{"formula": "reaction 6 Zn(C2H5)2(g) + 2 MoOF4(g) → Mo(s) + MoO2F2(g) + 6 Zn(C2H5)F(g) + 3 C2H4(g) + 3 C2H6(g)", "xc": "optB88-vdW//rev-vdW-DF2", "remark": "this method missed its lab check, putting depositions too far uphill", "ZPE-uncorrected reaction energy (electronic energies only) [eV]": -0.51, "free energy change of the reaction at 200 °C, 1 bar of each gas [eV]": -4.05, "free energy change of the reaction at 300 °C, 1 bar of each gas [eV]": -4.74, "free energy change of the reaction at 400 °C, 1 bar of each gas [eV]": -5.42}
{"formula": "TiBr4(g) + 6 SiHCl3(g) → TiSi2(s) + 4 SiCl4(g) + 4 HBr(g) + 2 HCl(g)", "xc": "rev-vdW-DF2", "remark": "this method missed its lab check, putting depositions too far uphill", "ZPE-uncorrected reaction energy (electronic energies only) [eV]": 4.69, "free energy change of the reaction at 200 °C, 1 bar of each gas [eV]": 3.12, "free energy change of the reaction at 300 °C, 1 bar of each gas [eV]": 2.83, "free energy change of the reaction at 400 °C, 1 bar of each gas [eV]": 2.53}
{"formula": "reaction Ru(dmbd)(CO)3(g) + 6 NH3(g) → Ru(s) + 6 HCN(g) + 3 CO(g) + 11 H2(g)", "case": "dmbd: 2,3-dimethylbutadiene", "xc": "optB88-vdW//rev-vdW-DF2", "remark": "this method missed its lab check, putting depositions too far uphill", "ZPE-uncorrected reaction energy (electronic energies only) [eV]": 15.61, "free energy change of the reaction at 200 °C, 1 bar of each gas [eV]": 4.60, "free energy change of the reaction at 300 °C, 1 bar of each gas [eV]": 2.87, "free energy change of the reaction at 400 °C, 1 bar of each gas [eV]": 1.11}
{"formula": "the reaction Rh(acac)(CO)2(g) + 27/2 O3(g) → Rh(s) + 7 CO2(g) + 27/2 O2(g) + 7/2 H2O(g)", "case": "acac: acetylacetonate", "xc": "RPBE//rev-vdW-DF2", "remark": "this method missed its lab check, putting depositions too far uphill", "ZPE-uncorrected reaction energy (electronic energies only) [eV]": -48.12, "free energy change of the reaction at 200 °C, 1 bar of each gas [eV]": -54.23, "free energy change of the reaction at 300 °C, 1 bar of each gas [eV]": -55.54, "free energy change of the reaction at 400 °C, 1 bar of each gas [eV]": -56.83}
{"formula": "the reaction Ir(CH2CHCHCH2)Cp(g) + 9 HCOOH(g) → Ir(s) + 18 CO(g) + 29/2 H2(g)", "xc": "RPBE//rev-vdW-DF2", "remark": "this method missed its lab check, putting depositions too far uphill", "ZPE-uncorrected reaction energy (electronic energies only) [eV]": 17.49, "free energy change of the reaction at 200 °C, 1 bar of each gas [eV]": -1.16, "free energy change of the reaction at 300 °C, 1 bar of each gas [eV]": -4.26, "free energy change of the reaction at 400 °C, 1 bar of each gas [eV]": -7.39}
{"formula": "reaction Co(acac)2(g) + 2 SiH4(g) → CoSi2(s) + 2 CH2CCHCCH(g) + 3 H2(g) + 4 H2O(g)", "case": "acac: acetylacetonate", "xc": "RPBE//rev-vdW-DF2", "remark": "this method missed its lab check, putting depositions too far uphill", "ZPE-uncorrected reaction energy (electronic energies only) [eV]": 4.99, "free energy change of the reaction at 200 °C, 1 bar of each gas [eV]": 0.20, "free energy change of the reaction at 300 °C, 1 bar of each gas [eV]": -0.72, "free energy change of the reaction at 400 °C, 1 bar of each gas [eV]": -1.64}
{"formula": "the reaction Al(N(CH3)2)3(g) + Rh(CH2CHCH2)(CO)2(g) → RhAl(s) + CH3CHCH2(g) + HN(CH3)2(g) + 2 CH3NCH2(g) + 2 CO(g)", "xc": "rev-vdW-DF2", "remark": "this method missed its lab check, putting depositions too far uphill", "ZPE-uncorrected reaction energy (electronic energies only) [eV]": 1.65, "free energy change of the reaction at 200 °C, 1 bar of each gas [eV]": -1.53, "free energy change of the reaction at 300 °C, 1 bar of each gas [eV]": -2.14, "free energy change of the reaction at 400 °C, 1 bar of each gas [eV]": -2.74}